When cubic Y2RhPd (space group Fm-3m, #225) is calculated with r2SCAN meta-GGA, the formation energy is -0.88 eV atom⁻¹.